Calculated properties

Formula & Symmetry & Case & Theory & Remark & Result & experiment \\
\hline
SrCaBr4 & R-3m & (11-20) surface, 5.2 Å film & PBE & - & surface formation energy 0.12 J m⁻² & - \\
24R-SiC & R3m & Al substituting for Si (site 8 of 8), 12.5% Al & PBE+D3 & - & calculated largest spacing between adjacent energy levels near the Fermi level 1.008 eV; calculated HOMO-LUMO energy gap ΔE$_{HL}$ 0.000 eV & undoped SiC (24R, R3m): band gap 2.73 eV (indirect, exciton energy gap (exciton binding energy not added), low temperature, optical absorption and luminescence) \\
CrNb$_{2}$CN$_{2}$ (010) surface & Imm2 & 4.3 Å thick film & PBEsol & - & workfunction 3.62 eV & - \\
Ir$_{3}$SnO$_{8}$ & P2/m & - & PBEsol & - & unit-cell edge length a 4.553 angstrom; b-axis lattice constant 3.176 angstrom; c 9.088 angstrom & - \\
ordered Sn$_{0.125}$Si$_{0.875}$ & P$\bar{4}$3m & neutral Sn monovacancy, supercell of 32 atoms & r²SCAN & - & cell spin magnetic moment 2 μ_B; largest local magnetic moment (spin contribution) 0.146 μ_B & - \\
ordered CsCl$_{0.5}$I$_{0.5}$ & R$\bar{3}$m & - & PW91 & doubtful: it includes the strain energy of another functional's geometry & heat of formation -1.83 eV atom⁻¹ & - \\
cobalt metastannate (CoSnO$_{3}$) & R$\bar{3}$ & - & PBE+rVV10L & - & largest local magnetic moment (spin contribution) 2.588 μ_B & - \\
CuAl2-type chromium diantimonide (101) surface & - & 4.2 Å thick film & PBEsol & - & mean nearest-neighbor separation 2.894 angstrom; slab thickness between the outermost nuclei 2.829 angstrom; smallest interatomic separation 2.829 angstrom & - \\